First-principles data

With ωB97X-D3(BJ), we obtain for the transition state of the gas-phase abstraction Co(acac)2 + Cl → Co(CH3C(O)CHC(CH2)O)(acac) + HCl (quintet path; acac: acetylacetonate) a r(C–H) for the bond being broken of 1.31 Å, a Mayer bond order of the breaking C–H bond of 0.51, a d(Cl–H) of the forming bond of 1.52 Å and a MBO(Cl···H) for the bond being formed of 0.53.

With ωB97X-D3(BJ), we obtain for the transition state of the gas-phase abstraction Sc(Me-amd)3 + H → Sc(CH3NC(CH2)NCH3)(Me-amd)2 + H2 (doublet path; Me-amd: N,N'-dimethylacetamidinate) a r(C–H) for the bond being broken of 1.34 Å, a Mayer bond order of the breaking C–H bond of 0.49, an interatomic distance of the nascent H-H bond of 0.95 Å and a Mayer bond order of the forming H-H bond of 0.51.